Cd3InSbTe3 (R3m) | r2SCAN+rVV10 | shear elastic modulus 15 GPa | Young's modulus (Y) 40 GPa
Cr2GeN (Cmcm, no. 63) | r2SCAN meta-GGA | largest atomic magnetic moment 2.28 μ_B | μ_0M 0.00 T | magnitude of the spin polarisation of the Fermi-level density of states 0.00 % | energy of the lowest non-ferromagnetic order relative to the ferromagnetic state -122 meV per magnetic atom
SnGe4O(AsO4)6 (R-3, no. 148) | r2SCAN+rVV10 | B_0 56 GPa
A-type lanthanum oxide | r2SCAN meta-GGA | density ρ 6.58 g/cc | E_compound − E_competing phases -446 meV atom⁻¹ | atomisation energy per atom 6.96 eV per atom; vs measured: density 6.57 g/cm³ (hexagonal, theoretical density), cohesive energy 7.04 eV per atom